Simulation summary

With PBE+D3(BJ), we obtain for an O_Br center in Br3ClK4 (Im-3m) (on 1 of 12 sublattice sites) a net μ_spin per cell of 1 μB and a largest local spin magnetic moment μ_spin of 0.974 μB.
Calculations on LiNaNb2O6 (R3m) with LDA (remark: doubtful: it includes the strain energy of another functional's geometry) yield a NaNbO3–LiNbO3 mixing energy (R3m endmembers as reference) of 1.041 meV per atom.
With PBEsol, we obtain for a Sn_Ge center (site 2 of 2) in CaGe2MgSi2 (R3m) (on 1 of 8 sublattice sites) an a-axis lattice constant of 3.871 Å, a unit-cell edge length c of 29.68 Å, an average nearest-neighbor distance at the 3-coordinate dopant site of 2.614 Å and a change in average atomic volume of 2.088 %.
With rev-vdW-DF2, we obtain for BiMoN3 (P4mm) a calculated energy band gap of 0.00 eV.
With r2SCAN+rVV10, we obtain for a two-dimensional (2D) nanosheet of CrGeTe3 (R-3) (layer count 2) an ionization energy of 5.11 eV.
With PBE+D3, we obtain for the (311) surface of delta′-LiAl3 (Pm-3m) (12.1 Å film) a N(E) within ~0.2 eV of EF of 0.356 states/eV per atom.
With rVV10, we obtain for Hf3Se7TaTe (P3m1) an a-axis lattice constant of 3.749 Å and a unit-cell edge length c of 25.25 Å.
Calculations on the (110) face of ClFLi2 (P4/mmm) (21.2 Å thin film) with LDA yield a calculated min. direct gap of 6.422 eV.
With LDA, we obtain for a (101) surface slab of As2Ni2Sr (thickness ≈ 8 Å, indices referred to the ordered cell) a N(E) within ~0.2 eV of EF of 0.596 states/eV per atom.
With SevenNet-0 (machine-learned potential), we obtain for AgLiNbO6Ta (C2) an elastic Debye temperature θD of 243.9 K.
With MACE-MPA-0 (machine-learned potential), we obtain for CoCuAl2 (Cmmm) a lowest optical phonon frequency at Γ (imaginary shown as negative) of 50.97 cm^-1.
Calculations on the (110) surface of Ti2ZrCN2 (I4mm) (8.7 Å film) with r²SCAN yield an average nearest-neighbor distance of 2.079 Å, a height difference between the highest and lowest nuclei in the film of 6.703 Å and a shortest interatomic distance of 1.973 Å.
With rVV10, we obtain for a Pt_Se× center (site 8 of 8) in Pt5S2Se8 (P1) (30-atom simulation cell) a mean radial shift ⟨Δr⟩ of the defect's first neighbours (negative if inward) of -0.044 Å and a largest atomic shift in the host crystal of 0.200 Å.
With PBEsol, we obtain for the (110) face of B2HfTa (P4/mmm) (4.7 Å thin film) a surface energy σ of 2.45 J/m^2.
Calculations on the (010) surface of CaC2-II (C2/c) (8.2 Å film) with PBEsol yield a CBM depth below vacuum of 3.39 eV.
With PBEsol, we obtain for AlBe2Ni3 (P-3m1) a volume per atom of 9.9 Å^3/atom.